Computed values

1. amorphous InGaZnO₄, O atom (bonded to 1 In, 1 Ga and 2 Zn at 1.83 to 2.23 Å), melt-quench model no. 8, without defects: HSE06 on r2SCAN geometries (remark: such values missed their lab check; a learned potential made the glass) oxygen-17 quadrupolar coupling C_Q 3.22 MHz